rhombohedral CoLa in R-3m, gold atom occupying a cobalt lattice site (Au_Co), 1 out of 14
functional: HSE12
remark: doubtful: the cells may differ in a second way, such as a distortion that only some of them made, so their differences needn't come from the stated change
density of states within about 0.4 eV of the Fermi energy: 0.625 states/eV per atom

orthorhombic SnKBr3 in Cmcm, (100)-oriented surface, 8.6 Å slab
functional: r²SCAN
remark: doubtful: it includes the strain energy of another functional's geometry
E_surf: 0.17 J m-2